1. SmHfF₇ in P2₁/c: r2SCAN shear modulus 32 GPa, Young's modulus 79 GPa